Calculated properties

compound; space group; functional; remark; heat of formation [eV per atom]; experimental value
Ca2Ta2O7; Fd-3m; RPBE; doubtful: it includes the strain energy of another functional's geometry; -3.0; -
alpha′-alane; -; PET-MAD-S 1.6 (machine-learned potential); -; 0.0; AlH3 (phase not stated): formation enthalpy = -11.4 kJ/mol (average value)
Ca3Fe2W2O12; Pm; PBE+U; -; -2.5; -
Ga3AlN2As2; P3m1; PET-MAD-S 1.6 (machine-learned potential); -; -0.3; -
MnPtSb; P-43m; GGA-PBEsol; -; -0.1; -
VNbO4; Pc; GGA-PBEsol; -; -2.6; -
VW2MoSi8; P2/m; SCAN; doubtful: it includes the strain energy of another functional's geometry; -0.4; -
Ti3V3Al2C4; P-3m1; SevenNet-l3i5 (machine-learned potential); -; -0.7; -
ordered Ga1.5Al0.5O3; R32; SevenNet-l3i5 (machine-learned potential); -; -2.1; -
Nb2Si4C5; R-3m; optB88-vdW; doubtful: it includes the strain energy of another functional's geometry; -0.1; -
MoReTe4; P-6m2; LDA; doubtful: it includes the strain energy of another functional's geometry; 0.0; -
InSi2VO8; I-4m2; LDA; -; -2.5; -